Calculated properties

[HSE12] Ru7Co (Fm-3m, #225), +1.6% (001) biaxial strain, out-of-plane dimension fixed: density of states within about 0.2 eV of the Fermi energy = 0.755 states/eV per atom, strain energy = 16.12 meV atom⁻¹, average in-plane normal stress (+ tensile, − compressive) = 11.97 GPa
[r²SCAN+rVV10] TaHf2C2 (R-3m, #166), same cell size and shape as TaV2C2: density of states within about 0.2 eV of the Fermi energy = 0.371 states/eV per atom
[DFT-PBEsol] LaCuO3 (R-3c, #167), +1% (0001) biaxial strain, out-of-plane dimension fixed: density of states within about 0.2 eV of the Fermi energy = 0.277 states/eV per atom, strain energy = 2.109 meV atom⁻¹
[SCAN+rVV10] NbNi2Al5 (I4/mmm): density of states within about 0.2 eV of the Fermi energy = 0.265 states/eV per atom
[MS-PBEl] Mn6C (P-31m): density of states within about 0.2 eV of the Fermi energy = 0.993 states/eV per atom
[N12] BaPt2BiSb (P21/m, #11) (remark: doubtful): density of states within about 0.2 eV of the Fermi energy = 0.569 states/eV per atom
[revTPSS] V2Pd3 (I4/mmm, #139): density of states within about 0.2 eV of the Fermi energy = 1.013 states/eV per atom
[SOGGA] Hf2HgC (Cmcm, #63): density of states within about 0.2 eV of the Fermi energy = 0.299 states/eV per atom
[DFT (r2SCAN)] CrPt7 (I4/mmm, #139), uniaxially strained by +3% along [001]: density of states within about 0.2 eV of the Fermi energy = 1.342 states/eV per atom, degree of spin polarisation around E_F = 33.96 %, maximum local spin moment = 3.163 μB, stress along the uniaxial loading direction (positive for tension) = 5.389 GPa
[DFT (r2SCAN)] Rh4Co5 (I4/mmm, #139): density of states within about 0.2 eV of the Fermi energy = 0.924 states/eV per atom, degree of spin polarisation around E_F = -38.59 %, maximum local spin moment = 2.063 μB
[r²SCAN+rVV10] TaMoSi3C5 (P3m1, #156): density of states within about 0.2 eV of the Fermi energy = 0.298 states/eV per atom
[DFT-PBEsol] CsNa2As (R3m, #160): density of states within about 0.2 eV of the Fermi energy = 0.251 states/eV per atom, avg. Fermi velocity v_F = 1.272 10⁵ m/s, relative total energy (Pmmn phase taken as zero) = 28.43 meV atom⁻¹
[PBEsol+SOC] rutile VO2, uniaxially strained by +2.4% along [110]: density of states within about 0.2 eV of the Fermi energy = 0.533 states/eV per atom, maximum local spin moment = 1.062 μB, largest orbital moment magnitude on any atom = 0.024 μB
[hybrid DFT (HSE06)] La5CoSn (P4/mmm), -3.6% biaxial strain in the (001) plane (remark: doubtful): density of states within about 0.2 eV of the Fermi energy = 0.778 states/eV per atom
[HSEsol] CoAuCu3In (P3m1, #156), same cell size and shape as PdAuCu3In: density of states within about 0.2 eV of the Fermi energy = 0.275 states/eV per atom, degree of spin polarisation around E_F = -11.71 %, maximum local spin moment = 2.019 μB
[PBEsol+D3(BJ)] CsBe4Sb3 (P4/mmm, #123): density of states within about 0.2 eV of the Fermi energy = 0.059 states/eV per atom
[optB86b-vdW] MgY2 (I4/mmm, #139): density of states within about 0.2 eV of the Fermi energy = 1.450 states/eV per atom, avg. Fermi velocity v_F = 2.055 10⁵ m/s
[MN15-L] TaSi3C4 (Amm2, #38): density of states within about 0.2 eV of the Fermi energy = 0.258 states/eV per atom
[vdW-DF3-opt2] Cr2N (I41/amd, #141): density of states within about 0.2 eV of the Fermi energy = 0.987 states/eV per atom
[DFT-PBEsol] TiGa7 (Fm-3m, #225), same cell size and shape as TiAl7: density of states within about 0.2 eV of the Fermi energy = 0.511 states/eV per atom
[EV93] Dy2BiO2 (I4/mmm, #139), under an applied pressure of 10 GPa: density of states within about 0.2 eV of the Fermi energy = 1.865 states/eV per atom, degree of spin polarisation around E_F = -93.61 %, maximum local spin moment = 4.753 μB
[vdW-DF2] NbIrCoCu (F-43m, #216): density of states within about 0.2 eV of the Fermi energy = 0.368 states/eV per atom, avg. Fermi velocity v_F = 3.213 10⁵ m/s
[DFT (LDA)] HfMoO5 (Amm2, #38), under an applied pressure of 2 GPa: density of states within about 0.2 eV of the Fermi energy = 0.269 states/eV per atom
[DFT-PBEsol] CuMoFe2Pt4 (P4/mmm, #123), +1.5% (001) biaxial strain, out-of-plane dimension fixed: density of states within about 0.2 eV of the Fermi energy = 0.668 states/eV per atom, degree of spin polarisation around E_F = -18.82 %, maximum local spin moment = 3.003 μB
[DFT (LDA)] Sc2YS (R-3m, #166): density of states within about 0.2 eV of the Fermi energy = 1.310 states/eV per atom, avg. Fermi velocity v_F = 1.813 10⁵ m/s
[GAM] Nb3Cu5 (P4/mmm, #123): density of states within about 0.2 eV of the Fermi energy = 0.826 states/eV per atom
[r²SCAN+SOC] ZrRhPdAg (Pmmm), on the lattice of ZrRhPdCu: density of states within about 0.2 eV of the Fermi energy = 0.192 states/eV per atom
[rev-vdW-DF2] Ta2MoS4Se2 (P-6m2, #187), biaxial ε_∥ = -3%, (0001) plane: density of states within about 0.2 eV of the Fermi energy = 0.574 states/eV per atom, strain energy = 28.77 meV atom⁻¹, average in-plane normal stress (+ tensile, − compressive) = -7.896 GPa
[MS1] RbSnTe2 (I4/mcm, #140): density of states within about 0.2 eV of the Fermi energy = 0.329 states/eV per atom
[DFT (r2SCAN)] Sr3Pt (P6322) (remark: doubtful: the average over energy may be far from the value at the Fermi level itself, and can even change the other way): density of states within about 0.2 eV of the Fermi energy = 0.568 states/eV per atom
[optPBE-vdW] RhAlCu2 (Pmm2, #25), -3% (001) biaxial strain, out-of-plane dimension fixed: density of states within about 0.2 eV of the Fermi energy = 0.405 states/eV per atom, strain energy = 28.25 meV atom⁻¹, average in-plane normal stress (+ tensile, − compressive) = -11.93 GPa
[DFT (LDA)] SrCuO2 (Cmcm, #63), uniaxially strained by -1% along [010]: density of states within about 0.2 eV of the Fermi energy = 0.749 states/eV per atom, maximum local spin moment = 0.000 μB